bare Mo(110), bis(diethylamino)silane adsorbed, 1.12 nm² cell by rev-vdW-DF2//r2SCAN+rVV10 (remark: this method missed its lab check on desorption; crowded by its periodic images) => adsorption energy of the intact molecule, negative when bound -3.24 eV
amorphous InGaZnO$_4$ with a low mass density of 5.24 g cm⁻³, Zn atom (bonded to 5 O; 3.09 Å from the defect) at interstitial H (charge -1; as a hydroxyl; nearest metals Zn at 2.7 Å, In at 2.8 Å, Ga at 2.8 Å, In at 3.0 Å and Zn at 3.1 Å) by r2SCAN (remark: such values missed their lab check; a learned potential made the glass; metals trap two of the electrons, and in HSE06 such forms are almost never as stable as charge +1; includes a lasting rearrangement of the glass) => C_Q (e²qQ/h) of ⁶⁷Zn 22.2 MHz, asymmetry parameter of the nuclear quadrupole interaction 0.27
thermal ALD of ruthenium films on Ru(0001) from RuH$_2$(PF$_3$)$_4$, with O$_2$ as the second reactant, doses: 10 Pa for 2 s then 100 Pa for 10 s, with 5 s purges by a mean-field microkinetic model on optB88-vdW//rev-vdW-DF2 (worse than guessing on published processes) (remark: this model missed its lab check; no growth of Ru, with solid RuO2 favoured; that may be false, as this functional puts deposition too far uphill) => net GPC (Ru, 400 °C) 0.022 atoms/nm²
baddeleyite-type HfO$_2$, H$_\text{i}$–Sr$_\text{Hf}$ pair, charge -1, C1 symmetry, local vibrational mode: the highest of 2, mainly a stretch of O-H by r2SCAN => H→D isotope shift of the defect's harmonic vibrational frequency -985.9 1/cm, harmonic isotopic frequency ratio ω_H/ω$_D$ (D substituted for the H atom of the defect) 1.376, ¹⁶O → ¹⁸O isotope shift of the harmonic frequency for an O atom 0.97 Å from the defect H atom -11.2 1/cm